First-principles data

* Hf5ZrTiN7 (space group Cm), neutral N vacancy (site 7 of 7), 42-atom cell: DFT-PBE mean density of states in a window of roughly ±0.4 eV centred on EF 0.340 states/eV per atom
* sodium lithium tin arsenide (NaLiSn4As4) (space group P-1, #2), indium dopant on a tin site (site 1 of 2), 1 in 12: DFT-r2SCAN mean density of states in a window of roughly ±0.4 eV centred on EF 0.206 states/eV per atom
* Ni4GeSi3 (space group R3, #146): DFT-PBE mean density of states in a window of roughly ±0.4 eV centred on EF 0.384 states/eV per atom
* NbSi3C4 (space group P3m1, #156), tantalum dopant on a niobium site, 1 in 4: DFT (LDA) mean density of states in a window of roughly ±0.4 eV centred on EF 0.252 states/eV per atom
* tantalum telluride (TaTe2), nanosheet: DFT-r2SCAN (remark: doubtful) mean density of states in a window of roughly ±0.4 eV centred on EF 0.525 states/eV per atom
* Ca3VCAs2 (space group P-6m2, #187): DFT-PBE mean density of states in a window of roughly ±0.4 eV centred on EF 0.600 states/eV per atom, electron spin polarization in an energy window around EF 26.74 %, maximum spin magnetic moment on a single atom 1.635 μB
* C15 HfZn2 (space group Fd-3m), neutral Zn-on-Hf antisite, 24-atom cell: DFT-PBE mean density of states in a window of roughly ±0.4 eV centred on EF 0.710 states/eV per atom
* Sb (space group C2/m, #12), substitutional germanium atom, under +0.75% of biaxial strain in the (11-20) plane, 12.5% Ge: DFT-PBE (remark: doubtful) mean density of states in a window of roughly ±0.4 eV centred on EF 0.347 states/eV per atom
* Fe-Ni compound Fe3Ni2 (space group C2/m, #12): DFT-PBEsol mean density of states in a window of roughly ±0.4 eV centred on EF 1.066 states/eV per atom, electron spin polarization in an energy window around EF -50.48 %, maximum spin magnetic moment on a single atom 2.606 μB [experiment: Fe0.6Ni0.4 (alloy, Fm-3m): ordered moment = 2.44 μB (polycrystal, for Fe, 298 K, disordered, neutron scattering)]
* Ru-Cu-Al compound RuCuAl4 (space group I422, #97), cadmium dopant on an aluminum site, 25% Cd: DFT-r2SCAN (remark: doubtful: the cells may differ in a second way, such as a distortion that only some of them made, so their differences needn't come from the stated change) mean density of states in a window of roughly ±0.4 eV centred on EF 0.395 states/eV per atom
* Si3C2 (space group R-3m), neutral F interstitial, 40-atom cell: GFN1-xTB (tight binding) mean density of states in a window of roughly ±0.4 eV centred on EF 0.091 states/eV per atom
* Pd-Ni compound PdNi (space group R-3m, #166): DFT-PBE mean density of states in a window of roughly ±0.4 eV centred on EF 1.482 states/eV per atom, electron spin polarization in an energy window around EF -63.94 %, maximum spin magnetic moment on a single atom 0.828 μB